| Crystal | Symmetry | System | Theory | Result |
|---|---|---|---|---|
| Pt5Zn2Al | Pbam, No. 55 | - | DFT (r2SCAN) | DOS within ~0.4 eV of EF 0.351 states/eV per atom |
| Ca4MgGa3 | P4/mmm | Ge substituting for Ga (site 1 of 3), 1 in 12 | hybrid DFT (HSE06) | DOS within ~0.4 eV of EF 0.373 states/eV per atom |
| Cu5AgZnO8 | Immm, No. 71 | - | GAM | DOS within ~0.4 eV of EF 0.526 states/eV per atom |
| MoCr2 | Fd-3m, No. 227 | neutral antisite molybdenum on the chromium sublattice (Mo_Cr), periodic cell with 24 atoms | optB86b-vdW | DOS within ~0.4 eV of EF 1.307 states/eV per atom |
| Ti3FeS6 | P-31c | neutral Fe interstitial, 40-atom cell | SCAN+rVV10 | DOS within ~0.4 eV of EF 0.506 states/eV per atom; spin polarization around the Fermi energy -50.38 %; total spin moment per cell 17.91 Bohr magnetons; largest single-site spin moment (m_max) 3.390 Bohr magnetons |
| NiAuIn4 | P4/mmm, No. 123 | neutral antisite indium on the gold sublattice (In_Au), periodic cell with 24 atoms | r²SCAN+SOC | DOS within ~0.4 eV of EF 0.347 states/eV per atom |
| TaVCrCo | I4/mmm | - | WC | DOS within ~0.4 eV of EF 0.979 states/eV per atom; spin polarization around the Fermi energy 20.01 %; largest single-site spin moment (m_max) 0.881 Bohr magnetons |
| AgCu3Al3 | R3m, No. 160 | tin dopant on an aluminum site (Sn_Al) (next to 3 Ag and 9 Al), 8.33% Sn substitution | r²SCAN+SOC | DOS within ~0.4 eV of EF 0.288 states/eV per atom |
| Na2MnTiS4 | P2/m, No. 10 | iron dopant on a manganese site (Fe_Mn), on 1 of 4 sublattice sites | r²SCAN+rVV10 | DOS within ~0.4 eV of EF 0.258 states/eV per atom; largest single-site spin moment (m_max) 4.283 Bohr magnetons |
| AgAuSn | F-43m, No. 216 | neutral vacancy on the silver sublattice (V_Ag), periodic cell with 24 atoms | DFT-PBEsol | DOS within ~0.4 eV of EF 0.396 states/eV per atom |
| ordered HfS1.25Te0.75 | Pm, No. 6 | neutral native hafnium interstitial (Hf_i), periodic cell with 24 atoms | rVV10 | DOS within ~0.4 eV of EF 0.415 states/eV per atom |
| Zr3S | P1 | neutral Zr vacancy (13-fold site), 32-atom cell | DFT-PBEsol | DOS within ~0.4 eV of EF 0.841 states/eV per atom |